Computed values

compound, space group, system, theory, remark, result
one K atom on free-standing graphene with a divacancy whose 4 rim atoms are replaced by N, -, "where it lands, in a periodic sheet of 70 atoms", r2SCAN+rVV10, -, E_vac − EF on the atom's side 3.34 eV
pristine Mo(110), -, "N atom (in C2H6N; bonded to 2 C, and to 2 Mo of the surface) of reacted Ta(NMe2)5 (split into C8H24N4Ta (on Mo) and C2H6N (on Mo)), 0.89 nm⁻² coverage", r2SCAN ΔSCF on r2SCAN+rVV10 geometries, not checked against measurements; other products may be lower, "ΔBE(N 1s) vs. the mean BE of inequivalent N atoms bonded to 2 C and Ta in Ta(NMe2)5(g), after adding the work function Φ of the adsorbate-free surface 0.25 eV; initial-state part of the N 1s shift (relative to N bonded to 2 C and Ta in gaseous Ta(NMe2)5, the mean over its unlike such atoms, after adding the adsorbate-free surface's work function) 2.39 eV; final-state (screening) part of the N 1s shift (relative to N bonded to 2 C and Ta in gaseous Ta(NMe2)5, the mean over its unlike such atoms, after adding the adsorbate-free surface's work function) -2.14 eV"
"In-Ga-Zn oxide (amorphous, 1:2:1 metal atomic ratio)", -, "O atom (bonded to 1 In, 1 Ga and 2 Zn; 3.18 Å from the defect) at an O vacancy holding two H (charge +2; as one H on metal and a hydroxyl; the missing O was bonded to 1 In, 2 Ga and 1 Zn; nearest metals Zn at 1.8 Å, In at 2.0 Å, Ga at 2.4 Å, Ga at 2.8 Å and Ga at 3.2 Å)", HSE06 on r2SCAN geometries, such values missed their lab check; a learned potential made the glass; includes a lasting rearrangement of the glass, ¹⁷O quadrupole coupling constant (C_Q) 2.76 MHz
AlH2Cl(a) → AlH2(a) + Cl(a) on the Ir(111) facet, -, -, harmonic transition-state theory on RPBE//rev-vdW-DF2, "a bond is so stretched that an adsorbate may be little more than its pieces; the barrier may be far too high, as the path may not begin at the reactant's lowest pose", "log10(kf/s⁻¹) at 200 °C -4.2; log10(kf/s⁻¹) at 300 °C -1.3; log10(kf/s⁻¹) at 400 °C 0.8; log₁₀(k_−1/s⁻¹), reverse step, per site with θ = 1 for each reacting adsorbate, T = 300 °C 11.3"
tetragonal TiAl, "P4/mmm, No. 123", "bound H–vacancy pair, with the vacancy on the Al site,, H adjacent to 4 Ti", r2SCAN, "not checked against measurements; run without spin, though r2SCAN would give the crystal moments", "Eb of interstitial H to the vacancy (no ZPE, Eb > 0 for attraction) 0.68 eV; ZPE-corrected binding energy of interstitial hydrogen to the vacancy (positive for attraction) 0.67 eV"
Cl adsorbed on Ni/Si-terminated NiSi(111), -, "axes b < a < c, 1.3 Cl atoms/nm², most stable site", r2SCAN+rVV10 on rescaled rev-vdW-DF2 geometries, the same calculation in rev-vdW-DF2 missed its lab check on pure metals, "adsorption energy (Cl taken from gaseous HCl minus ½ H2, negative if exothermic) -1.72 eV"
reaction Rh(acac)3* → Rh(CH3C(O)CHC(CH2)O)(acac)2* + H* on Rh(111) precovered with 2.5 CH3 per nm², -, "1.57 nm² cell, acac: acetylacetonate", RPBE//rev-vdW-DF2, the search may have missed a lower arrangement of the layer; any barrier to entering the layer is left out, "Ea,app (from the gas-phase reactant) 1.86 eV"
amorphous Ta2O5 with 4.7 OH/nm², -, "reaction Hacac → acac* + H* (by O-H scission; Hacac = acetylacetone (enol)), 1.27 nm² periodic slab, gas held at 10 Pa", transition-state theory on ωB97M-V//r2SCAN+rVV10, r2SCAN+rVV10 missed its lab check on sticking probabilities; one patch of a glass that a learned potential made; the slab has a lower form; with estimated vibrations, "log10 of the surface reaction rate constant relative to the adsorbed state, k in s⁻¹, T = 250 °C 10.1"
"CF adsorbed on bare CoSi2(111), ending in a Si-Co-Si trilayer", -, "coverage 0.91 per nm², intact", r2SCAN+rVV10, "not checked against measurements; at best metastable, as a reacted form is lower in r2SCAN+rVV10; a bond of the surface opens", "energy of adsorption, negative when adsorption is favorable -4.36 eV"
"aqueous conversion of [Cu(C7H4O3)(H2O)4] (octahedral, doublet, ligand bound by 1 carboxyl O and 1 phenolic O) to [Cu(C7H4O3)(H2O)3] (square pyramidal, doublet, ligand bound by 1 carboxyl O and 1 phenolic O)", -, "balanced by liquid water; ligand, in any protonation state: salicylate", r2SCAN-D4/SMD//B3LYP-D4 with no outer waters, not checked against measurements, ΔG⦵ at 25 °C -5.7 kJ mol⁻¹
nitrogen substituting for oxygen in amorphous indium gallium zinc oxide (In:Ga:Zn = 1:4:1), -, "O site originally coordinated by two Ga (1.81, 1.87 Å) and one Zn (1.94 Å), Fermi level at the CBM, referenced to ½N2 and ½O2", r2SCAN, "a learned potential made the glass; not checked against measurements, and a related check on crystals missed; one site in one model", formation energy at charge +1 5.80 eV; formation energy at charge -1 3.88 eV
"substrate-free HfO2 film 6 cation layers thick, cut parallel to the (001) plane of the monoclinic P21/c crystal", -, NH3 uptake: 1 per 26 Å² per face, one-shot HSE06 on r2SCAN+rVV10 orbitals and geometries, not checked against measurements; sensitive to the arrangement of H; the k-mesh can miss a band edge, surface ionization potential on the side where the vacuum level lies higher 6.78 eV; ionization potential (IP) at the face with the lower vacuum level 6.61 eV; electron affinity χ on the side with the higher vacuum level 1.43 eV; E_vac − E_CBM on the side where the vacuum level is lower 1.25 eV; calculated energy band gap (counting any surface states) 5.35 eV